| compound | space group | case | theory | result |
|---|---|---|---|---|
| CoNi2Zn | R-3m, No. 166 | - | DFT (PBEsol) | calculated band gap 0.0 eV |
| PdNb2S4Se2 | C2/m, No. 12 | substitutional aluminum impurity at the palladium site (Al_{Pd}), substituted fraction x = 1/5 | r2SCAN+D3(BJ) | substitution energy -0.6 eV |